Computed values

crystal  symmetry  case  functional  result
rhombohedral In2(CN2)3  R-3c  (11-20)-oriented surface, CN4 termination above 2 C, from the bulk band edges  r²SCAN  E_vac − E_VBM 7.24 eV
monoclinic intermetallic Mg3PdGa3  C2/m  (20-1)-oriented surface, Mg termination above Mg and Mg  r²SCAN  E_surf 0.87 J m-2